Simulation summary

Task: estimate the PBEsol result for Ir3Cu4Al3 (P2/m).
Answer: formation energy from the elements -0.24 eV per atom

Task: estimate the PBEsol result for a (110) thin film of Co2Pt (about 7 Å thick ({100} on the underlying cubic axes), with Fe for the outermost Co).
Answer: theoretical band gap 0.00 eV

Q: What does PBEsol give for the (100) surface of Mg3ZnGa4 (Immm) (7.5 Å film)?
A: The surface energy is 0.70 J/m2.

Q: What does r2SCAN+rVV10 give for the Ti2Co2Pd (100) surface (P4/mbm) (6.7 Å film)?
A: The electronic density of states near the Fermi level (within about 0.2 eV) is 0.887 states/eV per atom.

Task: estimate the vdW-DF3-opt1 result for the LaCoAl (100) surface (Pbcm) (5.6 Å film) (remark: doubtful: it includes the strain energy of another functional's geometry).
Answer: surface energy 0.85 J/m2

Task: estimate the optB88-vdW result for a (101) thin film of calcium chloride (about 14 Å thick).
Answer: theoretical minimum direct band gap 5.019 eV

Q: What does HSE06 give for a Se atom occupying an O lattice site (site 6 of 6) in Pb2HfTiO6 (P-1) (1 in 24)?
A: The theoretical maximum bandgap in the neighbourhood of the Fermi energy is 3.394 eV and the theoretical gap between the highest occupied and lowest unoccupied levels is 3.394 eV.

Q: What does r2SCAN give for a Sc atom occupying a Mg lattice site in MgFeBi2O6 (R3) (1 in 4)?
A: The electronic density of states near the Fermi level (within about 0.4 eV) is 0.070 states/eV per atom, the spin polarization near the Fermi level is 0.00 %, the total magnetic moment per cell is 17 Bohr magnetons and the maximum spin magnetic moment on a single atom is 3.977 Bohr magnetons.

Q: What does r2SCAN give for the Ba3Ag5 (010) surface (Cmcm) (11.6 Å film) (remark: doubtful: it includes the strain energy of another functional's geometry)?
A: The surface energy is 0.43 J/m2.

Q: What does HSE06+D3 give for a two-dimensional structure of AsP5 (Cm) (2 layers)?
A: The energy of cleavage is 0.31 J/m2.

Task: estimate the HSE12s result for the TaPt (101) surface (P4/mmm) (18.4 Å film).
Answer: theoretical band gap 0.00 eV
In the lab, bulk TaPt (phase not stated) shows a band gap of 0 eV (a metal, no gap).

Q: What does PET-OMat-S (machine-learned potential) give for a neutral Sr monovacancy in Sr4Au3Bi (I4/mmm) (32-atom cell, from the pure elements)?
A: The E_f is 1.65 eV.

Q: What does HSE06 give for the tin sesquiselenide (10-11) surface (R-3c) (5.8 Å film) (remark: doubtful: this k-mesh is coarse for a metal)?
A: The CBM depth below vacuum is 4.50 eV.

Q: What does r2SCAN give for a neutral Ag vacancy in HfAuAg (P4/nmm) (24-atom cell)?
A: The average outward relaxation of the first-neighbor shell around the defect is -0.078 Å and the largest host-atom relaxation distance is 0.176 Å.

Q: What does HSE06 give for BaTaSbO6 (P312)?
A: The density is 6.262 g/cm3, the mean nearest-neighbor separation is 2.071 Å, the unit-cell parameter a is 5.359 Å, the unit-cell edge length c is 5.715 Å, the mean bond length at the Ta site for 6-fold coordination is 1.993 Å and the mean bond length at the Sb site for 6-fold coordination is 1.988 Å.

Q: What does r2SCAN give for a neutral Rh-on-Pd antisite (site 2 of 3) in Ca4RhPd3 (P4/mmm) (32-atom cell, from the pure elements)?
A: The E_f is 0.75 eV.

Task: estimate the LDA result for the TaNi4Ga (100) surface (C2/m) (8.5 Å film).
Answer: work function φ 4.98 eV

Task: estimate the mBJ result for a Sb atom occupying a Mg lattice site (4-fold site) in magnesium orthotitanate (P4122) (1 in 8).
Answer: total magnetic moment per cell 1 Bohr magnetons and maximum spin magnetic moment on a single atom 0.449 Bohr magnetons

Q: What does BEEF-vdW give for FeCo5Pt4 (Amm2)?
A: The electronic density of states near the Fermi level (within about 0.4 eV) is 1.093 states/eV per atom, the spin polarization near the Fermi level is -58.39 % and the maximum spin magnetic moment on a single atom is 2.699 Bohr magnetons.

Task: estimate the PBEsol result for Mg2NiSi (P63/mmc).
Answer: electronic density of states near the Fermi level (within about 0.2 eV) 0.346 states/eV per atom

Task: estimate the DD-RSH-CAM result for an In atom occupying a Pb lattice site in Rb2PbO3 (Pnma) (1 in 4) (remark: doubtful).
Answer: theoretical maximum bandgap in the neighbourhood of the Fermi energy 3.939 eV

Q: What does optB88-vdW give for a P atom occupying an O lattice site (next to 2 Ca, 1 La and 1 Nb) in Ca2LaNbO6 (R3) (1 in 18)?
A: The total magnetic moment per cell is 1 Bohr magnetons and the maximum spin magnetic moment on a single atom is 0.616 Bohr magnetons.

Q: What does r2SCAN+rVV10 give for the Mg3MnO4 (100) surface (I4/mmm) (4.3 Å film) (remark: not the ground state)?
A: The magnetic moment is 0.62 μ_B/atom.

Q: What does DD-PBE0 give for a Si atom occupying a Se lattice site (site 1 of 3) in Ag3PSe4 (Pmn21) (12.5% Si)?
A: The theoretical gap between the highest occupied and lowest unoccupied levels is 0.000 eV.

Q: What does r2SCAN give for TaRhZn2 (Cmm2)?
A: The electronic density of states near the Fermi level (within about 0.4 eV) is 0.403 states/eV per atom, the Hill shear modulus is 68.75 GPa, the polycrystalline Young's modulus (Hill) is 179.8 GPa, the polycrystalline Poisson's ratio ν (Hill average) is 0.308, the polycrystalline P-wave velocity is 4.610 km s⁻¹ and the vt (polycrystal) is 2.429 km s⁻¹.

Task: estimate the r2SCAN result for a neutral Hg-on-Te antisite (4-fold site) in HgZn2Te3 (C2) (24-atom cell).
Answer: average outward relaxation of the first-neighbor shell around the defect 0.409 Å and largest host-atom relaxation distance 0.842 Å

Q: What does SevenNet-l3i5 (machine-learned potential) give for a Lu atom occupying a La lattice site in La2Zn3Ga4Sn (C222) (1 in 6)?
A: The substitution energy is 1.02 eV.

Q: What does PBEsol give for a neutral K monovacancy in KTaN2 (I-42d) (32-atom cell, from the pure elements)?
A: The E_f is 3.02 eV.

Task: estimate the HSE06 result for V4Mo2MnFe (Pmm2).
Answer: incompressibility 253 GPa

Q: What does PBEsol give for an Al atom occupying a Zn lattice site (site 1 of 2) in Cd2Zn3O5 (Imm2) (1 in 9)?
A: The substitution energy is -3.58 eV.

Task: estimate the r2SCAN+D3(BJ) result for a sheet of La2PbI2 (P-3m1) (1 layer).
Answer: ionization energy 4.53 eV

Q: What does r2SCAN give for the RhPt8Al2 (001) surface (C2/m) (17.7 Å film)?
A: The mean nearest-neighbor separation is 2.611 Å, the separation of the film's two opposite outermost atomic planes is 16.98 Å and the separation of the closest pair of atoms is 2.505 Å.